Within r²SCAN+rVV10, the reaction O-Ti(NMe2)3* + H2O → O-Ti(NMe2)2(OH)* + HNMe2 (co-reactant's ligand exchange; following O-H* + Ti(NMe2)4 → O-Ti(NMe2)3* + HNMe2; the grafted Ti is bonded to two O and one OH of the surface) on hydroxylated m-ZrO₂(001) with 7.5 bridging OH per nm² (cell area 1.07 nm²) is found to have a TS bond length of the new H-N bond of 1.34 Å, a TS bond length of the new Ti-O bond of 2.36 Å, a TS bond length of the scissile O-H bond of 1.14 Å, a TS bond length of the scissile Ti-N bond of 2.13 Å and a lower bound on the imaginary frequency of the transition state of 535 cm^-1.